DFT results

Calculations on Ti₅WC₄Si₂ (space group P3m1, no. 156) with HISS yield an electronic DOS in a window of about ±0.4 eV centered on the Fermi energy of 0.229 states/eV per atom.
With DFT-r2SCAN, we obtain for a neutral Ge vacancy defect in GeSiO₄ (space group P2₁/c, no. 14) (36-atom cell, from the pure elements) a formation energy of 11.86 eV.
With DFT-HSE06, we obtain for a Li substitutional on Co in AlCoMn₂ (space group F4̄3m, no. 216) (1 in 8) (remark: doubtful: the moment doesn't fit the electron count, so bands are partly filled on this k-mesh) a calculated electronic gap between occupied and empty levels of 0.000 eV, a net spin magnetisation per cell of 66.77 Bohr magnetons and a maximum local spin moment of 3.853 Bohr magnetons.
With HISS+SOC, we obtain for In₅P₃Sb₂ (100) (space group C2, no. 5) (19.4 Å film) (remark: doubtful: it includes the strain energy of another functional's geometry) a surface energy per unit area of 0.88 J m⁻².
Calculations on Cu₂IrMg₄ (0001) (space group R3̄m, no. 166) (7.0 Å film) with DFT-HSE06 yield a work function Φ of 3.32 eV.
Calculations on Al₅Ir₄Nb (101) (space group P4/mmm, no. 123) (8.7 Å film) with DFT-PBEsol yield a surface energy per unit area of 2.81 J m⁻².
Calculations on Y₂RbCsSe₄ (112̄0) (space group P6̄m2, no. 187) (8.4 Å film) with DFT-HSE06 yield a calculated energy band gap of 3.08 eV.
Calculations on a sheet of GeAs2Te4 (space group R-3m) (1 layer) with DFT (LDA) yield a calculated lowest direct band-gap energy E_dir of 0.597 eV.
Calculations on Cu₂Pd₂Ag₄Fe (space group Cm, no. 8) with MACE-MPA-0 (machine-learned potential) yield a G_VRH of 37.97 GPa, a modulus of elasticity (Hill average) of 102.2 GPa, a highest Gamma-point phonon wavenumber of the calculated cell of 203.9 1/cm, a ΔH_mix relative to FePd₆Cu₂ (Fmmm) and FeAg₆Cu₂ (Fmmm) of -28.19 meV/atom, a Poisson's ratio ν_H in the Hill approximation of 0.345 and an aggregate compressional wave velocity V_P of 4.046 km/s.
Calculations on BiCu₂Ba₂S₅ (010) (space group C2/m, no. 12) (6.0 Å film) with EV93 yield a work function Φ of 3.65 eV.
Calculations on Mo₂HfN₃ (space group P6₃22, no. 182) with PET-OMat-S (machine-learned potential) yield a cell volume per atom of 10.7 Å³/atom.
Calculations on Ga₂Zn₇Sc₃ (100) (space group C2/m, no. 12) (12.7 Å film) with HSEsol yield an electronic DOS in a window of about ±0.2 eV centered on the Fermi energy of 0.478 states/eV per atom.
Calculations on CoTiP (010) (space group Pnma, no. 62) (3.5 Å film) with DFT (LDA) (remark: doubtful: it includes the strain energy of another functional's geometry) yield a surface energy per unit area of 2.91 J m⁻².
Calculations on a B substitutional on N in GaInHf₄N₂ (space group P6̄m2, no. 187) (1 in 8) with DFT-r2SCAN yield an electronic DOS in a window of about ±0.4 eV centered on the Fermi energy of 0.315 states/eV per atom.
Calculations on Cd₂Zn₂Fr₄Sb₃As (space group Imm2, no. 44) with DFT-PBEsol yield a mean bond length at the Sb site for 3-fold coordination of 2.711 angstrom.
With vdW-DF3-opt1, we obtain for a (100) thin film of CuIr₂Nb (about 8 Å thick ({110} on the underlying tetragonal axes)) a calculated energy band gap of 0.00 eV.
Calculations on Ti₂HfSiO₈ (space group Cmm2, no. 35) with DFT-r2SCAN yield a formation energy of -3.24 eV/atom.
Calculations on a neutral Ag vacancy defect (site 4 of 5) in Al₃InAg₁₂ (space group P4/mmm, no. 123) (32-atom cell, from the pure elements) with PET-OMAD-S (machine-learned potential) yield a formation energy of 0.69 eV.
With DFT-r2SCAN, we obtain for SrBaSH₂ (space group C2/m, no. 12) a formation energy of -1.34 eV/atom.
Calculations on Ni₂PtPdSi₄ (space group Pm, no. 6) with DFT-r2SCAN yield a formation energy of -0.53 eV/atom.
With DFT-PBEsol, we obtain for Zn₂HgBeS₄ (space group R3m, no. 160) a lowest optical phonon frequency at Γ (imaginary shown as negative) of 27.64 1/cm.
Experiment gives undoped Bi2Fe4O9 (mullite-type, Pbam) an optical gap of 2.13 eV (powder, direct transition, calcined above 873 K, diffuse reflectance). With r2SCAN+rVV10, we obtain for Mg substituting for Bi in Bi2Fe4O9 (space group Pbam) (1 in 4) (remark: not the ground state) a calculated largest gap near E_F of 0.462 eV and a calculated electronic gap between occupied and empty levels of 0.000 eV.
In the lab, TiO2 (phase not stated) shows an electron affinity of 3.9 eV. With DFT-r2SCAN, we obtain for brookite TiO₂ (010) (space group Pbca, no. 61) (13.8 Å film) an electron affinity (EA) of 5.40 eV.
Calculations on Sn₄TaSe₁₀ (space group P3̄m1, no. 164) with rVV10 (remark: doubtful: the cell's symmetry or starting geometry may have kept it from a lower structure) yield an electronic DOS in a window of about ±0.4 eV centered on the Fermi energy of 0.247 states/eV per atom.
Calculations on an O substitutional on N in Co₂CaSi₂N (space group I4/mmm, no. 139) (1 in 5) with PBEsol+DMFT yield a maximum dynamically screened moment of a d shell in the paramagnetic state of 0.134 Bohr magnetons and a max. instantaneous d moment of 1.337 Bohr magnetons.
With MACE-MPA-0 (machine-learned potential), we obtain for a Cd substitutional on Ga (site 3 of 3) in AlGa₃As₄ (space group P2₁, no. 4) (1 in 12) a substitution energy E_sub of 0.52 eV.
With DFT-r2SCAN, we obtain for the (110) surface of LaSc2Ni (space group P4/mmm) (9.2 Å film) a work function Φ of 3.08 eV.
With DFT-PBEsol, we obtain for Au₃CuNi₁₀Ir₂ (space group Pmmm, no. 47) a cell volume per atom of 12.2 Å³/atom.
With DFT-r2SCAN, we obtain for Sn₃Mg₆Ba₂ (space group P6̄2m, no. 189) an electronic DOS in a window of about ±0.4 eV centered on the Fermi energy of 0.337 states/eV per atom.
Calculations on SnAu₂Ba₂ (010) (space group Immm, no. 71) (9.6 Å film) with r2SCAN+SOC (remark: doubtful) yield an electronic DOS in a window of about ±0.2 eV centered on the Fermi energy of 0.344 states/eV per atom.
Calculations on a 2D sheet of V₂PtSe₆ (space group C2/m, no. 12) (1 layer) with rVV10 yield a net magnetic moment μ of 0.25 μ_B/atom.
Calculations on W₁₃Nb₃ (space group Amm2, no. 38) with DFT-PBEsol yield a formation energy of -0.05 eV/atom.